Compound	Space group	Case	Method	Remark	Formation enthalpy [eV]
tetragonal Sr2Ir3CuGa4	P-4m2	neutral B in an interstitial position, 30-atom simulation cell, with respect to the elemental phases	DFT-HSE06	doubtful: it includes the strain energy of another functional's geometry	0.69